First-principles data

rev-vdW-DF2//r2SCAN+rVV10 run on Si(100)(2×1)-H, one H atop each dimer atom, etch step (*Si)SiF3 + HF(g) + HF(g) → *SiH + HF(g) + SiF4(g) (HF breaking the last Si-Si back bond, with a second HF as the proton's relay; once the site has reacted with 2 HF), periodic surface cell, 1.18 nm² in area (remark: not checked against measurements) finished: total binding energy of the two co-adsorbed molecules before reaction (negative if bound) = -0.63 eV, ΔEr from isolated reactants to desorbed products = -1.37 eV, energy of reaction from the isolated reactants to the adsorbed products, without desorption = -1.80 eV, combined desorption energy of the two gas-phase products = 0.43 eV